DFT results

According to transition-state theory on PBEsol with r2SCAN+rVV10's prefactor, a Ta monomer at a close-packed step on Ir(100) (remark: the same calculation in r2SCAN+rVV10 missed its lab check on barriers) has a rate per path of hopping along the step's foot (25 °C) of 1.7e-05 s⁻¹, a rate per path of hopping along the step's foot (100 °C) of 0.050 s⁻¹, a rate per path of hopping along the step's foot (250 °C) of 460 s⁻¹ and a rate per path of hopping along the step's foot (400 °C) of 72000 s⁻¹.
At the transition-state theory on r2SCAN+rVV10 level, a single Al adatom at an A step (with a square microfacet) of Au(111) (remark: this method missed its lab check on barriers; the adatom is metastable, as it's lower once it enters or rearranges the surface) shows a rate per path of hopping along the step's foot (25 °C) of 11 s⁻¹, a rate per path of hopping along the step's foot (100 °C) of 2600 s⁻¹, a rate per path of hopping along the step's foot (250 °C) of 1.3e+06 s⁻¹ and a rate per path of hopping along the step's foot (400 °C) of 4.3e+07 s⁻¹.
According to transition-state theory on RPBE with PBEsol's prefactor, a single Ag adatom at a B step (with a triangular microfacet) of Rh(111) (remark: the same calculation in r2SCAN+rVV10 missed its lab check on barriers) has a rate per path of hopping along the step's foot (25 °C) of 3.7e+06 s⁻¹, a rate per path of hopping along the step's foot (100 °C) of 5.2e+07 s⁻¹, a rate per path of hopping along the step's foot (250 °C) of 1.1e+09 s⁻¹ and a rate per path of hopping along the step's foot (400 °C) of 5.6e+09 s⁻¹.
According to transition-state theory on r2SCAN+rVV10, a single Ni adatom at a B step (with a triangular microfacet) of Zn(0001) (remark: this method missed its lab check on barriers; a lower site may have been missed; the adatom is metastable, as it's lower once it enters or rearranges the surface; the prefactor is assumed, and may be tenfold off) has a rate per path of hopping along the step's foot (25 °C) of 1.5e+10 s⁻¹, a rate per path of hopping along the step's foot (100 °C) of 6.3e+10 s⁻¹ and a rate per path of hopping along the step's foot (250 °C) of 3.5e+11 s⁻¹.